DFT results

m-HfO2(-111) chlorinated to 9.2 Cl per nm², reaction Hf* + Cl* + Htfac(g) → Hf(tfac)* + HCl(g) (tfac = trifluoroacetylacetonate) at a top Hf atom (originally bonded to 4 O and 3 Cl), 1.31 nm² cell by rev-vdW-DF2//r2SCAN+rVV10 (remark: not checked against measurements; includes the strain of a crowded layer; may include a rearrangement of the surface) → reaction energy of the ligand's uptake -1.15 eV
rhombohedral calcium disilicide (R-3m), 0.2 at.% excess Ca by RPBE + dilute-defect thermodynamics (remark: the same calculation in r2SCAN missed its lab check on diffusion in compounds; a lower path may exist) → effective activation energy at 300 °C of diffusion by the Ca antisite-vacancy pair, formation plus migration (in the basal plane) 1.73 eV, effective activation energy at 300 °C of diffusion by the Si antisite-vacancy pair, formation plus migration (in the basal plane) 6.93 eV
zero-bias junction of w-GaN(0001) with Hf-terminated HfN(111) on both sides, 8 cation planes thick, rock-salt HfN strained to fit the film, single domain by r2SCAN+rVV10 (remark: this method missed its lab check; an interface reacted; a band edge is near the Fermi level in r2SCAN+rVV10, so carriers may spill into the film; includes any change in the interface's bonding) → change in the electron barrier on polarization switching (pointing away from the electrode minus toward it) 1.25 eV, change in the electron barrier on polarization switching (pointing away from the electrode minus toward it, scaled to a thick film) 1.32 eV, effective screening length 0.043 Å
TaCl5/freestanding 1L-MoS2 with V_S in the top S plane at a concentration of 1 per 16 sites of that plane, coverage 0.72 per nm², intact by r2SCAN+rVV10 → deformation energy of the surface 0.01 eV, deformation energy of the adsorbate 0.13 eV, interaction energy of the deformed adsorbate and surface -0.71 eV, nonlocal dispersion term of the adsorption energy -0.48 eV, zero-point energy change on adsorption 0.01 eV, highest harmonic wavenumber of the adsorbate 419 cm-1
wurtzite-structure AlN containing 16.7 at.% calcium and 16.7 at.% silicon relative to total cations, stress-free, one quasi-random Al32Ca8Si8N48 cell by r2SCAN+rVV10 (remark: this method missed its lab check; functionals disagree widely) → electromechanical coupling kt² 3.7 %
reaction Ru(tmm)(CO)3* → Ru(CO)3* + tmm* on Ru(0001) precovered with 7.5 H per nm², 1.59 nm² cell, tmm: trimethylenemethane by optB88-vdW//rev-vdW-DF2 (remark: the same calculation in rev-vdW-DF2 missed its lab check on clean surfaces' barriers; DFT didn't follow the whole path; the clean surface's value is doubtful) → energy of the transition state less that on the clean surface, both relative to the gas 0.24 eV
wurtzite GaN (P63mc), interstitial Pt, net spin 0 μB at charge +4 and 1 μB at charge +3 by r²SCAN (remark: one charge is never the lowest (negative U); one charge would lose its carrier to a band) → mass-weighted displacement ΔQ between the charge states (+4/+3) 2.55 amu^½ Å, largest displacement of an atom between the charge states (+4/+3) 0.22 Å
Si nitride Si-N bond cleavage by F⁻ (Si(OH)3-N(SiH3)2 cluster, water as solvent), 3 further explicit waters, etchant at 1 mol/L, associative path by PBE0-D3(BJ)/SMD//B3LYP-D4 (remark: this method missed its lab check) → Gibbs energy of the reactant complex relative to the separated reactants (25 °C) 6.4 kJ/mol, Gibbs energy of the first transition state relative to the separated reactants (Si-F forms, 25 °C) 47.2 kJ/mol, Gibbs energy of the first intermediate relative to the separated reactants (adduct, 25 °C) 30.5 kJ/mol, Gibbs energy of the second transition state relative to the separated reactants (H transfer, 25 °C) 76.6 kJ/mol, Gibbs energy of the second intermediate relative to the separated reactants (adduct, 25 °C) 80.5 kJ/mol, Gibbs energy of the product complex relative to the separated reactants (25 °C) 0.4 kJ/mol
the reaction CH3CH2CH2* → CH3CHCH2* + H* on Ir(111) by rev-vdW-DF2 (remark: this method missed its lab check) → activation barrier from the adsorbed reactant 0.37 eV
free-standing 1T-HfSe2 ML with OH in place of one Se atom by dielectric-dependent range-separated hybrid r2SCAN (remark: such values missed their lab check) → transition level above valence band (+1/-1) 1.39 eV, transition level below conduction band (+1/-1) 0.67 eV, transition level relative to the vacuum level (+1/-1) -5.10 eV
coincidence interface of Al3Sc(111) with N-terminated TiN(111), matched at 1:4 surface cells, rotated by 0°, TiN strained by -3.4% and -3.4% by RPBE (remark: the same calculation in r2SCAN missed its lab check; an idealized interface; the partner is strained, as a thick film wouldn't be; the parted face is only metastable) → work of adhesion 3.75 J/m²
(0001)-oriented β-Si3N4 with surface concentrations of 6.0 × 10¹⁴ NH2/cm² and 6.0 × 10¹⁴ NH/cm², F atom (in F5H5HfN3W; bonded to W; accepting an H bond from N; one of 3 alike) of the adsorbed product of the step Hf-N-H* + WF6 → Hf-N-WF5* + HF (earlier: HfCl4 binds at N-H and loses Cl as HCl, then NH3 replaces the grafted group's Cl with NH2, releasing HCl (three times)), coverage 0.67 per nm² by r2SCAN ΔSCF on r2SCAN+rVV10 geometries (remark: not checked against measurements; the product may have lower forms) → core-level F 1s binding-energy shift (relative to F bonded to W in gaseous WF6) -4.35 eV, initial-state part of the F 1s shift (relative to F bonded to W in gaseous WF6) -3.29 eV, final-state (screening) part of the F 1s shift (relative to F bonded to W in gaseous WF6) -1.06 eV
O-site F dopant in amorphous InGaZnO (In/Ga/Zn = 2/1/1), charge -1, as a fluoride ion, with two electrons trapped near it, with F bonded to In at 2.24 Å, Zn at 2.25 Å, In at 2.26 Å, In at 2.40 Å by r²SCAN (remark: a learned potential made the glass) → highest harmonic wavenumber of the defect's atoms, with the host held 340 cm-1, Bader charge of that F -0.81 e
gaseous GeCl2(NH2), name: amidodichlorogermanium by ωB97M-V without VV10//ωB97X-D3(BJ) (remark: not checked against measurements) → mean static electronic polarizability 10.7 Å³
dangling bond on nitrogen bridging two silicon atoms, with hydrogen introduced, near the interface of a Si3N4 film on (001)-oriented Si, 4.2 Å into the amorphous Si3N4 from interface 2 by r²SCAN (remark: one site in one model; a lower structure may be missing; not checked against measurements) → passivation reaction energy (negative if exothermic) exchanging atoms with H2 molecules (Fermi level at mid-gap of Si) -1.46 eV
Si at the coincidence interface of Mo(110) with Si-terminated 3C-SiC(111), one solute atom per 0.84 nm², matched at 6:5 surface cells, rotated by 19.5°, SiC strained by 2.3% and 0.2% by r²SCAN (remark: this method missed its lab check; an idealized interface, with no sites tried inside the SiC; includes a transfer of charge that parted faces wouldn't have) → Rice-Wang change in the work of separation per solute atom (negative if embrittling) (solute on the SiC fracture surface) 0.08 eV, change in the work of separation per area (solute on the SiC fracture surface) 0.02 J/m²